Simulation summary

At the r2SCAN+rVV10 level, LuGaO3 [P63cm] shows a density of 8.24 g/cm³, an energy above competing phases of 14 meV/atom and a cohesive energy of 6.24 eV/atom. Measurements on LuGaO3 (phase not stated) find a density of 8.8 g/cm³.

According to DFT (r2SCAN), the magnesium indium ruthenium oxide MgIn₃Ru₄O₁₆ [P2, No. 3] has a bulk modulus of 176 GPa.

According to r2SCAN+U, KNa2CrO4 [I-42m] has a largest atomic moment of 0.78 μB, a magnetisation of 0.00 T and a lead of parallel spins over the best other order of -1 meV per magnetic atom.

According to DFT (r2SCAN), the (01-12) surface of Ti11B24As [R-3m] has a surface energy of 2.81 J/m2.

According to DFT (r2SCAN), the titanium vanadium carbide Ti₂V₂C₃ [R3̄m, No. 166] has a mean surface energy of the equilibrium shape of 2.22 J/m², a share of the equilibrium shape on its main form of face of 67.6 %, a flatness of the equilibrium shape of 1, an elongation of the equilibrium shape of 1.02, a sphericity of the equilibrium shape of 0.88 and a formation energy of a 5 nm particle of -0.604 eV per atom.

According to r2SCAN+rVV10, a neutral Te vacancy in Zn5In2Te8 [I-4m2] (Te-rich) has a formation energy of 2.19 eV.

According to r2SCAN+rVV10, S₂O₅F₂ (111) [P4̄2₁c, No. 114] has a surface energy of 0.13 J/m2.

At the optB86b-vdW level, La4O4Se3 [Amm2] shows a magnetic moment of 0.00 μB/atom.

According to DFT (r2SCAN), the (110) surface of Na2U2O7 [C2/m] (remark: may be polar) has a surface energy of 0.70 J/m2.

At the DFT (r2SCAN) level, the (110) surface of Sr2La2O5 [Cmce] (another cut) (remark: may be polar) shows a surface energy of 1.16 J/m2.

According to HSE06 with spin-orbit coupling where it matters, at 300 K, clinopyroxene MgGeO₃ [C2/c, No. 15] has a density-of-states mass of the electrons in HSE06 of 0.38 mₑ.

According to DFT (r2SCAN), the bismuth scandium selenide BiScSe₃ [P2₁/m, No. 11] has a calculated band gap of 1.23 eV.

At the r2SCAN+rVV10 level, LaAsS [Pnma] shows a bulk modulus of 75 GPa.

According to DFT (r2SCAN), BeCdGe₂P₄ [I4̄, No. 82] has an electronic permittivity by r2SCAN of 10.39.

According to DD-r2SCANH with spin-orbit coupling, CuAu-ordered GaAs₀.₅P₀.₅ has an excess of the least direct gap over the band gap by DD-r2SCANH of 0.07 eV.

At the DFT (r2SCAN) level, the scandium silicide Sc₃Si [P4₂/n, No. 86] (remark: the magnetic order is undecided) shows a largest atomic moment of 0.28 μB, a magnetisation of 0.17 T, a size of the spin polarisation at Fermi level of 3 % and a lead of parallel spins over the best other order of 0.0 meV per magnetic atom.